Simulation summary

tetragonal GaAlN<sub>2</sub> (gallium aluminum nitride) [P4/mmm] (ε_[001] = -2%, uniaxial) was studied in GW (G0W0 from PBE), where its calculated minimum direct energy gap equals 2.783 eV.

rhombohedral KNa<sub>4</sub>LiSb<sub>2</sub> (potassium sodium lithium antimonide) [R-3m] was studied in HSE03, where its calculated minimum direct energy gap equals 0.957 eV.